Simulation summary

| compound | system | theory | remark | E_seg relative to the same defect in bulk RuAl (negative = bound) [eV] |
|---|---|---|---|---|
| diffusion of the interstitial B along the coincidence interface of RuAl(110) with Ti-terminated TiN(111) | matched at 13:21 surface cells, rotated by 11.3°, TiN strained by 1.7% and -1.2% | DFT-r2SCAN | this method missed its lab check; an idealized interface | -1.05 |
| diffusion of the pair of substitutional Mg and a vacancy on Ru sites along the Σ3 (112)[1-10] symmetric tilt grain boundary in CsCl-type RuAl | - | DFT-PBEsol | not checked against measurements | -0.98 |